{"compound": "Sn2Ni4Ca", "space_group": "I4/mcm", "method": "r2SCAN", "unscreened plasma energy of free electrons [eV]": 3.52, "least unscreened plasma energy over polarisations [eV]": 3.03, "lowest plasmon [eV]": 14.11, "plasmonic quality −ε1/ε2 at 633 nm": 0.16, "sunlight absorbed by an opaque piece [%]": 45, "daylight through a 10 nm film [%]": 42}